First-principles data

formula & symmetry & system & theory & remark & result & observed \\
\hline
Sr4MgZn3 & I4/mmm & - & PET-OMAD-S (machine-learned potential) & - & transverse speed of sound in a polycrystal 2.146 km/s; elastic Debye temperature 228.6 K & - \\
Gd3O2F4 & I4/mmm & - & GGA-PBEsol & - & lowest optical phonon at the zone centre (negative if imaginary) 67.75 cm⁻¹ & - \\
Tl2BiO5 & C2/c & -0.75% uniaxial strain along [100] & MACE-MPA-0 (machine-learned potential) & - & energy relative to the unstrained cell 0.147 meV/atom; uniaxial stress, positive in tension -0.390 GPa & - \\
monoclinic Cu$_2$ZnSiSe$_2$Te$_2$ & C2 & - & PBE0 & - & calculated smallest direct gap 2.025 eV & - \\
Cu4AgGa & Cmmm & - & MACE-MPA-0 (machine-learned potential) & - & lowest optical phonon at the zone centre (negative if imaginary) -42.36 cm⁻¹ & - \\
monoclinic SnPt$_3$Te$_8$ & C2/m & - & r²SCAN+rVV10 & - & calculated band gap 0.00 eV & - \\
rhombohedral MnInAsSe & R3m & - & SevenNet-0 (machine-learned potential) & not the ground state & lowest optical phonon at the zone centre (negative if imaginary) 47.66 cm⁻¹ & - \\
Mg5Zr4 & I4/mmm & +2% biaxial strain in the (110) plane & TASK & - & density of states within about 0.2 eV of the Fermi level 0.526 states/eV per atom & - \\
trigonal PdRu$_6$Sn$_4$ & P3m1 & - & GGA-PBEsol & - & density of states within about 0.4 eV of the Fermi level 0.998 states/eV per atom; spin polarisation near the Fermi level -4.75 %; largest spin moment on one atom 0.516 μB & - \\
alpha-SnS & Pnma & - & LAK & - & calculated band gap 1.36 eV & band gap = 1.08 eV (orthorhombic, single crystal, 300 K, indirect, optical absorption) \\
tetragonal CO$_2$ & P4$_2$/mnm & initialized in the P42/mnm phase & MACE-MPA-0 (machine-learned potential) & doubtful: it includes the strain energy of another functional's geometry & energy relative to the R-3c structure 6.97 meV/atom & - \\
orthorhombic Hf$_2$ZrCo & Cmc2$_1$ & uniaxial [100] strain of -2.4% & r²SCAN-L & - & density of states within about 0.2 eV of the Fermi level 1.178 states/eV per atom & - \\
rhombohedral BiNiO$_3$ & R-3c & - & PBEsol+DMFT & - & largest lasting moment of a d shell in the paramagnet 0.617 μB; largest instantaneous moment of a d shell 1.373 μB; mass enhancement of the quasiparticles 2.581 & - \\
tetragonal AgAlSiS$_4$ & I-4 & - & PET-OMAD-S (machine-learned potential) & without LO-TO splitting & highest zone-center phonon frequency 513 cm⁻¹ & - \\
tetragonal Fe$_2$NiB & I-4 & uniaxial [100] strain of +4.5% & PBEsol+DMFT & doubtful: the cells may differ in a second way, such as a distortion that only some of them made, so their differences needn't come from the stated change & largest lasting moment of a d shell in the paramagnet 1.690 μB; largest instantaneous moment of a d shell 2.315 μB & - \\
orthorhombic AsNO & I2$_1$2$_1$2$_1$ & - & GGA-PBEsol & - & mean electron effective mass 0.49 electron masses & - \\